Computed values

compound & symmetry & functional & formation energy from the elements [eV atom⁻¹] \\
\hline
scandium copper gallium carbide Sc$_{6}$CuGaC$_{2}$ & Fm$\bar{3}$m, cubic & r²SCAN & -0.55 \\
hafnium tin oxide HfSn$_{3}$O$_{5}$ & P2$_{1}$/c, monoclinic & r2SCAN+rVV10 & -2.20 \\
In2HfO5 & P-1 & r²SCAN & -2.52 \\
SrSn2Se5 & C2/c & r²SCAN & -0.87 \\
zinc gold fluoride ZnAuF$_{3}$ & P2$_{1}$/c, monoclinic & r²SCAN & -1.83 \\
NiTi2V2N3 & P21/m & r²SCAN & -1.35 \\
platinum titanium telluride PtTiTe$_{2}$ & P3m1, trigonal & r2SCAN+rVV10 & -0.76 \\
manganese tungsten oxide Mn$_{3}$WO$_{6}$ & R$\bar{3}$, rhombohedral & HSE & -2.05 \\
CuB2O4 & Pc & r2SCAN+U & -2.08 \\
LiFeGa2Mo2O8 & Cm & r2SCAN+U & -2.01 \\
strontium manganese oxide SrMn$_{3}$O$_{4}$ & C2/m, monoclinic & r2SCAN+U & -2.23 \\
Cu3VO6 & P-1 & r²SCAN & -1.32 \\